Computed values

Within PET-OMat-S (machine-learned potential), TiMoH (Amm2) is found to have a volume of 11.7 Å³ per atom.

Within DFT-PBEsol, Ag5Br4F (I4/mmm, no. 139) is found to have an a of 9.130 angstrom, a unit-cell parameter c of 5.424 angstrom, a ρ of 6.449 g/cc and an avg. NN distance r_NN of 2.560 angstrom.